| crystal | space group | system | method | a-axis length [angstrom] | cell parameter along the b axis [angstrom] | unit-cell edge length c [angstrom] | volumetric mass density [g/cm^3] | average nearest-neighbor distance [angstrom] | minimum first-shell distance around Nb [angstrom] |
|---|---|---|---|---|---|---|---|---|---|
| Ta3Nb3C4N2 | Pm | +3% uniaxial strain along [001] | GGA-PBE | 5.321 | 2.950 | 9.305 | 10.21 | 2.130 | 2.067 |